Calculated properties

compound  space group  case  method  remark  formation energy E_f [eV]
tin tungstate (SnWO4)  I4_1md, tetragonal  neutral tin vacancy defect (v_{Sn}), 24-atom supercell, elemental reference states  DFT (LDA)  doubtful: it includes the strain energy of another functional's geometry  0.93
Si4C3Ge  Amm2  neutral Ge-on-Si antisite (next to 2 C), 32-atom cell, from the pure elements  DFT (PBEsol)  doubtful: it includes the strain energy of another functional's geometry  1.09
LiSrTiH6  F-43m, cubic  neutral titanium vacancy defect (v_{Ti}), 36-atom supercell, elemental reference states  PET-OMat-S+D3(BJ) (machine-learned potential)  -  4.67
Hf2ZrCN2  P3m1, trigonal  neutral zirconium vacancy defect (v_{Zr}), 24-atom supercell, elemental reference states  MACE-MPA-0 (machine-learned potential)  -  4.34
CdInGaO4  Imma, orthorhombic  neutral indium vacancy defect (v_{In}), 28-atom supercell, elemental reference states  DFT (PBEsol)  doubtful: it includes the strain energy of another functional's geometry  8.74
CuAg7O4  R-3m, rhombohedral  neutral copper-on-silver antisite (Cu_{Ag}) (site 3 of 3), 24-atom supercell, elemental reference states  PBE+D3(BJ)  doubtful: it includes the strain energy of another functional's geometry  -0.51
Heusler LuAu2In  -  neutral lutetium vacancy defect (v_{Lu}), 32-atom supercell, elemental reference states  DFT (r2SCAN)  -  2.82
TiNbAlC  P-3m1, trigonal  neutral carbon-on-aluminum antisite (C_{Al}), 32-atom supercell, elemental reference states  DFT (PBE)  -  3.64
YScInN3  P3m1  neutral Y vacancy, 24-atom cell, from the pure elements  DFT (LDA)  -  8.92
In2ScN3  Cmc2_1, orthorhombic  neutral indium vacancy defect (v_{In}) (site 1 of 2), 24-atom supercell, elemental reference states  DFT (r2SCAN)  doubtful: it includes the strain energy of another functional's geometry  6.45
NaMg4Sc  F-43m  neutral Mg-on-Sc antisite, 24-atom cell, from the pure elements  DFT (PBE)  doubtful: it includes the strain energy of another functional's geometry  -0.25
LiMgPt4  P-6, hexagonal  neutral platinum-on-magnesium antisite (Pt_{Mg}), 36-atom supercell, elemental reference states  PET-OMAD-S (machine-learned potential)  -  1.61